Simulation summary

* OH-terminated amorphous SiO₂ (4.1 OH nm⁻²), reaction [C5H9O2]* + Hf(NMe2)4 → NMe2* + [C5H9O2]Hf(NMe2)3 (Hf(NMe2)4 = tetrakis(dimethylamido)hafnium) at a full inhibitor layer of pivalic acid (bound by tBuCOOH + OH* → C5H9O2* + H2O; 2.8 per nm²), less one molecule per cell,, 1.45 nm² cell: r²SCAN+rVV10 (remark: an unconfirmed saddle; one patch of a glass that a learned potential made; the slab has a lower form) Bader net atomic charge of the reacting Si at the saddle point 3.30 e, Bader net atomic charge of the reacting O at the saddle point -1.43 e, Bader net atomic charge of the reacting Hf at the saddle point 2.52 e, Bader net atomic charge of the reacting N at the saddle point -1.21 e